First-principles data

When Ru(EtCp)(dmpd) adsorbed on Ru(0001) precovered with 1.3 dmpd per nm² (1.59 nm² cell, dmpd: 2,4-dimethylpentadienyl) is calculated with rev-vdW-DF2 (remark: this method missed its lab check on clean surfaces), the E_ads (negative if bound) is -1.17 eV.
When Mo(NtBu)2(NMe2)2 adsorbed on α-cristobalite SiO2(101) with 4.9 single silanols per nm² (coverage 0.61 per nm², intact) is calculated with rev-vdW-DF2//r²SCAN+rVV10 (remark: the same calculation in r2SCAN+rVV10 missed its lab check), the adsorption energy E_ads (negative = exothermic) is -1.06 eV.
When IrO2 on the (111) surface of iridium is calculated with RPBE//rev-vdW-DF2 (remark: the same calculation in rev-vdW-DF2 missed its lab check), the E_ads (negative if bound) is -3.12 eV and the reaction energy of formation from solid iridium, gaseous H2O and gaseous H2 is 2.42 eV.
When AlMe2Cl adsorbed on Si(111), with one OH on each top Si atom (coverage 0.87 per nm², intact) is calculated with ωB97M-V//r²SCAN+rVV10 (remark: not checked against measurements; an idealized termination; counts from the monomer, though the vapour can be largely dimers), the adsorption energy E_ads (negative = exothermic) is -1.51 eV.
When SiHMe3 adsorbed on amorphous HfO2 with 6.7 OH per nm² (coverage 0.84 per nm², intact) is calculated with RPBE-D3//r²SCAN+rVV10 (remark: not checked against measurements; one small patch, and a learned potential made the glass), the adsorption energy E_ads (negative = exothermic) is -0.71 eV.
When ZrCp(NMe2)3 adsorbed on bare AlN(10-10) (coverage 0.59 per nm², intact) is calculated with RPBE-D3//r²SCAN+rVV10 (remark: not checked against measurements; partly dissociated, with a bond stretched by over 18%; at best metastable, as a reacted form is lower in r2SCAN+rVV10), the adsorption energy E_ads (negative = exothermic) is -4.07 eV.
We ran r²SCAN+rVV10 on CH3 adsorbed on fluorinated α-Al2O3(0001), with 15.3 bridging F per nm² (coverage 0.73 per nm², intact) (remark: not checked against measurements) and found that its adsorption energy E_ads (negative = exothermic) is -0.11 eV.
We ran rev-vdW-DF2 on atomic F adsorbed on Si-terminated tetragonal MoSi2(112) precovered with 9.7 F per nm² (1.24 nm² cell) (remark: this method missed its lab check on clean surfaces; the surface itself rearranges; may include a further rebuilding of the surface) and found that its E_ads (negative if bound) is -4.71 eV and its change in adsorbate binding energy from the clean surface (positive = weakened, negative = strengthened) is 0.90 eV.